DFT results

Task: estimate the PBEsol+SOC result for WCo$_3$ [#187].
Answer: theoretical bandgap 0.00 eV

Task: estimate the mBEEF result for Ba2ZrO2Se2 [I4/mmm].
Answer: theoretical bandgap 2.24 eV

Q: What does HSE06 give for Cu$_3$SbS$_4$ [#215] (in the Cu$_3$AsS$_4$ lattice)?
A: The theoretical bandgap is 0.00 eV.
Measurements on unstrained Cu3SbS4 (famatinite, I-42m) find a band gap of 0.74 eV (298 K).

Q: What does HISS give for Sr2S3 [P-1]?
A: The theoretical bandgap is 2.96 eV.

Task: estimate the r²SCAN result for TiPdPt$_6$ [#12].
Answer: theoretical bandgap 0.00 eV

Task: estimate the HSE06 result for PbSn$_2$Mg$_2$Te$_5$ [#107] (uniaxial strain ε = +1% along [110]).
Answer: theoretical bandgap 0.68 eV

Task: estimate the HSE06 result for Hf5ZrC2P2 [Amm2] (+3% biaxial strain in the (100) plane, other dimensions held).
Answer: theoretical bandgap 0.00 eV

Q: What does r2SCAN+SOC give for CaLaAl$_4$ [#216]?
A: The theoretical bandgap is 0.00 eV.